Calculated properties

Crystal, System, Functional, Remark, Slab energy in excess of the bulk crystal divided by the total area of both surfaces [J/m^2], Excess energy over the monoclinic bulk crystal (space group P21/c) [meV per cation]
polar o-phase (Pca21) HfO2 (111) film with 10 layers of metal ions and vacuum on both sides, "polar axis c, bare", r2SCAN+rVV10, not checked against measurements; includes the effect of the field from its faces' net charge, 1.959, 319.4